Calculated properties

r2SCAN predicts that SrGaGe3 [P21/m] has a ρλ figure of merit along the worst transport axis of 37.9 ×10⁻¹⁶ Ω m². r2SCAN gives Rh3PdSn2 [Cmmm] a ρλ figure of merit along the worst transport axis of 15.9 ×10⁻¹⁶ Ω m². r2SCAN gives Zn3Ni4Nb2 [P-3m1] a ρλ figure of merit along the worst transport axis of 13.7 ×10⁻¹⁶ Ω m². r2SCAN gives MoCo2Si [P4/mmm] a ρλ figure of merit along the worst transport axis of 17.1 ×10⁻¹⁶ Ω m² and a current spin polarization of 13 %. r2SCAN gives Fe3Pt4Ag [P4/mmm] a ρλ figure of merit along the worst transport axis of 17.3 ×10⁻¹⁶ Ω m² and a current spin polarization of 38 %. r2SCAN predicts that Cu3Mg2Sc3 [Immm] has a ρλ figure of merit along the worst transport axis of 14.1 ×10⁻¹⁶ Ω m². r2SCAN gives Sc4YO [Cmcm] a ρλ figure of merit along the worst transport axis of 28.7 ×10⁻¹⁶ Ω m². r²SCAN+rVV10 gives AgRhBa2 [R3m] a ρλ figure of merit along the worst transport axis of 86.9 ×10⁻¹⁶ Ω m². r2SCAN predicts that PdRh5Mg6 [Cmmm] has a ρλ figure of merit along the worst transport axis of 10.1 ×10⁻¹⁶ Ω m². r2SCAN predicts that BaIn2Sn [P21/m] has a ρλ figure of merit along the worst transport axis of 77.4 ×10⁻¹⁶ Ω m². r2SCAN predicts that FePd2Au2 [I4/mmm] has a ρλ figure of merit along the worst transport axis of 13.5 ×10⁻¹⁶ Ω m². r2SCAN gives Y3Pd3Al [Cmcm] a ρλ figure of merit along the worst transport axis of 51.4 ×10⁻¹⁶ Ω m². r2SCAN gives Au4MnMg3 [P4/mmm] a ρλ figure of merit along the worst transport axis of 11.3 ×10⁻¹⁶ Ω m² and a current spin polarization of 13 %. r2SCAN predicts that LaCuAs [P63/mmc] has a ρλ figure of merit along the worst transport axis of 22.5 ×10⁻¹⁶ Ω m². r2SCAN gives Zr2IrPdCu2Al2 [P-4m2] a ρλ figure of merit along the worst transport axis of 15.8 ×10⁻¹⁶ Ω m². r2SCAN predicts that ZrTaPd4 [Cmmm] has a ρλ figure of merit along the worst transport axis of 21.0 ×10⁻¹⁶ Ω m².